Simulation summary

Calculations on the reaction O-H* + O-Si(nPr)(OMe)2* → (O)2Si(nPr)(OMe)* + MeOH (later ligand exchange; following O-H* + Si(nPr)(OMe)3 → O-Si(nPr)(OMe)2* + MeOH; the grafted Si is bonded to one O of the surface) on a-SiO2 with 4.1 OH/nm² (periodic surface cell, 1.45 nm²) with transition-state theory on HSE06-D3(BJ)//r2SCAN+rVV10 (remark: r2SCAN+rVV10 missed its lab check on barriers; one patch of a glass that a learned potential made) yield a log10 of the rate coefficient for crossing the barrier, in s⁻¹, at 100 °C of -5.3, a log10 of the rate coefficient for crossing the barrier, in s⁻¹, at 200 °C of -1.8, a log10 of the rate coefficient for crossing the barrier, in s⁻¹, at 300 °C of 0.4 and a log10 of the rate coefficient for crossing the barrier, in s⁻¹, at 400 °C of 2.0.